Computed values

CaHgPH (P6$_3$mc) was studied in MACE-MPA-0 (machine-learned potential), where its elastic stiffness coefficient c$_{44}$ equals 31.72 GPa, its Poisson's ratio ν$_H$ in the Hill approximation equals 0.271, its v$_L$ (polycrystal) equals 3.953 km/s, its transverse elastic wave velocity in the polycrystal equals 2.214 km/s and its Debye temperature Θ$_D$ from the average sound velocity equals 272.8 K.
MgB$_2$Te$_4$ (I4/m) was studied in r2SCAN meta-GGA, where its elastic stiffness coefficient c$_{44}$ equals 10.14 GPa, its Poisson's ratio ν$_H$ in the Hill approximation equals 0.240, its v$_L$ (polycrystal) equals 3.168 km/s, its transverse elastic wave velocity in the polycrystal equals 1.852 km/s and its Debye temperature Θ$_D$ from the average sound velocity equals 204.6 K.
Within MACE-MPA-0 (machine-learned potential), SrSnZr$_2$O$_6$ (R3) is found to have an elastic stiffness coefficient c$_{44}$ of 28.32 GPa, a Poisson's ratio ν$_H$ in the Hill approximation of 0.323, a v$_L$ (polycrystal) of 4.422 km/s, a transverse elastic wave velocity in the polycrystal of 2.261 km/s and a Debye temperature Θ$_D$ from the average sound velocity of 298.1 K.
SiCl$_3$ (R$\bar{3}$) was studied in PET-OMat-S+D3(BJ) (machine-learned potential), where its elastic stiffness coefficient c$_{44}$ equals 0.45 GPa and its Poisson's ratio ν$_H$ in the Hill approximation equals 0.342.
NbCo3Ge2 (P63/mmc) was studied in MACE-MPA-0 (machine-learned potential), where its elastic stiffness coefficient c$_{44}$ equals 70.86 GPa, its Poisson's ratio ν$_H$ in the Hill approximation equals 0.334, its v$_L$ (polycrystal) equals 6.009 km/s, its transverse elastic wave velocity in the polycrystal equals 3.003 km/s and its Debye temperature Θ$_D$ from the average sound velocity equals 428.6 K.
TaTiW$_2$ (Fm$\bar{3}$m) was studied in DFT (PBEsol), where its elastic stiffness coefficient c$_{44}$ equals 72.34 GPa, its Poisson's ratio ν$_H$ in the Hill approximation equals 0.361, its v$_L$ (polycrystal) equals 4.621 km/s, its transverse elastic wave velocity in the polycrystal equals 2.155 km/s and its Debye temperature Θ$_D$ from the average sound velocity equals 286.6 K.
Within PET-OMat-S (machine-learned potential), BaAg$_2$SnSi (I4mm) is found to have an elastic stiffness coefficient c$_{44}$ of 32.62 GPa, a Poisson's ratio ν$_H$ in the Hill approximation of 0.283, a v$_L$ (polycrystal) of 3.608 km/s, a transverse elastic wave velocity in the polycrystal of 1.986 km/s and a Debye temperature Θ$_D$ from the average sound velocity of 225.9 K.
Within SevenNet-l3i5 (machine-learned potential), MnRuIrGa (R3m) is found to have an elastic stiffness coefficient c$_{44}$ of 45.79 GPa, a Poisson's ratio ν$_H$ in the Hill approximation of 0.399, a v$_L$ (polycrystal) of 4.975 km/s, a transverse elastic wave velocity in the polycrystal of 2.043 km/s and a Debye temperature Θ$_D$ from the average sound velocity of 286.5 K.
Hf$_3$VFe$_4$ (P4/mmm) was studied in DFT (PBEsol), where its elastic stiffness coefficient c$_{44}$ equals 57.40 GPa, its Poisson's ratio ν$_H$ in the Hill approximation equals 0.335, its v$_L$ (polycrystal) equals 4.887 km/s, its transverse elastic wave velocity in the polycrystal equals 2.434 km/s and its Debye temperature Θ$_D$ from the average sound velocity equals 337.2 K.
TaB (tantalum monoboride) (Fm$\bar{3}$m) (on the lattice of TaC) was studied in r2SCAN meta-GGA, where its elastic stiffness coefficient c$_{44}$ equals 153.4 GPa, its Poisson's ratio ν$_H$ in the Hill approximation equals 0.255, its v$_L$ (polycrystal) equals 6.667 km/s, its transverse elastic wave velocity in the polycrystal equals 3.821 km/s and its Debye temperature Θ$_D$ from the average sound velocity equals 566.5 K.
Within MEAM (force field), TiNi4Al5 (P4/mmm) (remark: doubtful: it relaxed to a cell whose proportions differ from the given one's by over 8%) is found to have an elastic stiffness coefficient c$_{44}$ of 104.7 GPa, a Poisson's ratio ν$_H$ in the Hill approximation of 0.282, a v$_L$ (polycrystal) of 6.957 km/s, a transverse elastic wave velocity in the polycrystal of 3.831 km/s and a Debye temperature Θ$_D$ from the average sound velocity of 541.3 K.
Within SevenNet-l3i5 (machine-learned potential), Cs$_2$YScTe$_4$ (P$\bar{3}$m1) is found to have an elastic stiffness coefficient c$_{44}$ of 13.18 GPa, a Poisson's ratio ν$_H$ in the Hill approximation of 0.309, a v$_L$ (polycrystal) of 2.988 km/s, a transverse elastic wave velocity in the polycrystal of 1.571 km/s and a Debye temperature Θ$_D$ from the average sound velocity of 154.5 K.
Within PET-OMat-S (machine-learned potential), Ag$_5$GaAs (P4/mmm) is found to have an elastic stiffness coefficient c$_{44}$ of 29.60 GPa, a Poisson's ratio ν$_H$ in the Hill approximation of 0.387, a v$_L$ (polycrystal) of 3.335 km/s, a transverse elastic wave velocity in the polycrystal of 1.431 km/s and a Debye temperature Θ$_D$ from the average sound velocity of 180.3 K.
Mo$_3$Pt$_{12}$Al (P4/mmm) was studied in PET-OMat-S (machine-learned potential), where its elastic stiffness coefficient c$_{44}$ equals 103.4 GPa, its Poisson's ratio ν$_H$ in the Hill approximation equals 0.333, its v$_L$ (polycrystal) equals 4.464 km/s, its transverse elastic wave velocity in the polycrystal equals 2.232 km/s and its Debye temperature Θ$_D$ from the average sound velocity equals 299.2 K.
Ta$_3$WFe$_2$ (P4/mmm) was studied in MACE-MPA-0 (machine-learned potential), where its elastic stiffness coefficient c$_{44}$ equals 65.73 GPa, its Poisson's ratio ν$_H$ in the Hill approximation equals 0.344, its v$_L$ (polycrystal) equals 4.800 km/s, its transverse elastic wave velocity in the polycrystal equals 2.344 km/s and its Debye temperature Θ$_D$ from the average sound velocity equals 315.2 K.
TaTi$_3$P$_2$ (I4mm) was studied in r2SCAN meta-GGA, where its elastic stiffness coefficient c$_{44}$ equals 95.73 GPa, its Poisson's ratio ν$_H$ in the Hill approximation equals 0.273, its v$_L$ (polycrystal) equals 6.540 km/s, its transverse elastic wave velocity in the polycrystal equals 3.658 km/s and its Debye temperature Θ$_D$ from the average sound velocity equals 494.3 K.
Y$_2$CoIn$_8$ (P4/mmm) (on the lattice of Sc2CoIn8) was studied in PET-OMat-S (machine-learned potential), where its elastic stiffness coefficient c$_{44}$ equals 37.44 GPa, its Poisson's ratio ν$_H$ in the Hill approximation equals 0.294, its v$_L$ (polycrystal) equals 3.985 km/s, its transverse elastic wave velocity in the polycrystal equals 2.151 km/s and its Debye temperature Θ$_D$ from the average sound velocity equals 254.0 K.
Within PET-MAD-S 1.6 (machine-learned potential), Pb2Cd2SeTe3 (I4/mmm) is found to have an elastic stiffness coefficient c$_{44}$ of 14.94 GPa, a Poisson's ratio ν$_H$ in the Hill approximation of 0.275, a v$_L$ (polycrystal) of 3.161 km/s, a transverse elastic wave velocity in the polycrystal of 1.761 km/s and a Debye temperature Θ$_D$ from the average sound velocity of 186.9 K.
Co$_3$Ni$_2$ (P$\bar{3}$m1) was studied in PET-OMat-S (machine-learned potential), where its elastic stiffness coefficient c$_{44}$ equals 71.22 GPa, its Poisson's ratio ν$_H$ in the Hill approximation equals 0.270, its v$_L$ (polycrystal) equals 5.605 km/s, its transverse elastic wave velocity in the polycrystal equals 3.144 km/s and its Debye temperature Θ$_D$ from the average sound velocity equals 471.4 K.
stannite Ag2ZnGeS4 was studied in PET-OMAD-S (machine-learned potential), where its elastic stiffness coefficient c$_{44}$ equals 31.13 GPa, its Poisson's ratio ν$_H$ in the Hill approximation equals 0.351, its v$_L$ (polycrystal) equals 4.503 km/s, its transverse elastic wave velocity in the polycrystal equals 2.159 km/s and its Debye temperature Θ$_D$ from the average sound velocity equals 262.5 K.
Within MACE-MPA-0 (machine-learned potential), AlHfTaO$_6$ (P4$_2$nm) is found to have an elastic stiffness coefficient c$_{44}$ of 113.7 GPa, a Poisson's ratio ν$_H$ in the Hill approximation of 0.273, a v$_L$ (polycrystal) of 6.617 km/s, a transverse elastic wave velocity in the polycrystal of 3.697 km/s and a Debye temperature Θ$_D$ from the average sound velocity of 546.3 K.
Within PET-OMat-S (machine-learned potential), V$_4$Mo$_3$Cu (P4/mmm) is found to have an elastic stiffness coefficient c$_{44}$ of 32.37 GPa, a Poisson's ratio ν$_H$ in the Hill approximation of 0.379, a v$_L$ (polycrystal) of 5.669 km/s, a transverse elastic wave velocity in the polycrystal of 2.503 km/s and a Debye temperature Θ$_D$ from the average sound velocity of 347.9 K.
Within MACE-MPA-0 (machine-learned potential), CrV$_3$C$_2$N$_2$ (P$\bar{6}$m2) is found to have an elastic stiffness coefficient c$_{44}$ of 95.01 GPa, a Poisson's ratio ν$_H$ in the Hill approximation of 0.320, a v$_L$ (polycrystal) of 8.617 km/s, a transverse elastic wave velocity in the polycrystal of 4.433 km/s and a Debye temperature Θ$_D$ from the average sound velocity of 709.1 K.
Ba$_2$Au$_3$Se$_2$Te$_2$ (I4/mmm) was studied in PET-OMAD-S (machine-learned potential), where its elastic stiffness coefficient c$_{44}$ equals 4.38 GPa and its Poisson's ratio ν$_H$ in the Hill approximation equals 0.348.